| compound | space group | theory | heat of formation [eV per atom] |
|---|---|---|---|
| Ba3Er2O6 | R-3c | r²SCAN | -3.31 |